First-principles data

Calculations on MgCdSn8Te10 [P4/m] with DFT-LDA (remark: doubtful: it includes the strain energy of another functional's geometry) yield an enthalpy of mixing ΔH_mix from the I4/m end members CdSn4Te5 and MgSn4Te5 of 0.504 meV per atom.